Calculated properties

Calculations on the Pt$_{\mathrm{Au}}$ defect in Mg$_4$La$_2$PdAu [#38] (site fraction 1/4) with OFR2 (remark: doubtful: it includes the strain energy of another functional's geometry) yield an energy of substitution of -0.8 eV.
With PET-OMat-S (machine-learned potential), we obtain for Al substituting for Ge (site 2 of 3) in SmMn6Ge6 [P6/mmm] (1 in 18) an energy of substitution of -0.1 eV.
With PBEsol, we obtain for the Ir$_{\mathrm{Fe}}$ defect in LiLa$_2$FeO$_6$ [#148] (site fraction 1/4) (remark: not the ground state) an energy of substitution of 2.0 eV.
With PBEsol, we obtain for the Co$_{\mathrm{Fe}}$ defect (site 1 of 4) in Sc$_3$Fe$_8$Ga [#8] (site fraction 1/24) (remark: doubtful: it relaxed to a cell whose proportions differ from the given one's by over 8%) an energy of substitution of -0.2 eV.
Calculations on Ga substituting for Co in Fe6CoGe [P4/mmm] (1 in 4) with r2SCAN yield an energy of substitution of 0.2 eV.
Calculations on the Ga$_{\mathrm{Zr}}$ defect in rock-salt zirconium carbide (site fraction 1/16) with HSE06 (remark: doubtful: it includes the strain energy of another functional's geometry) yield an energy of substitution of 6.2 eV.
With r²SCAN+SOC, we obtain for the In$_{\mathrm{Al}}$ defect (site 1 of 3) in TiAl$_5$ [#12] (site fraction 1/30) (remark: doubtful: it includes the strain energy of another functional's geometry) an energy of substitution of 0.8 eV.
With r2SCAN, we obtain for the Sn$_{\mathrm{Al}}$ defect in ScAl$_2$Si [#123] (site fraction 1/16) an energy of substitution of 0.5 eV.